Formula  Functional  d$_{min}$(Ir-Cl), central atom to ligand [Å]  r$_{max}$(Ir–Cl), central atom to ligand [Å]  Ir-P bond distance, center to ligand [Å]  Intrinsic atomic orbital charge on the central Ir [e]  Central-atom Ir charge from Bader charge analysis [e]  M···M distance (M = central atom) [Å]
gaseous [IrCl(PF3)2]2  PBE0-D3(BJ)  2.379  2.390  2.127  -0.10  0.10  3.029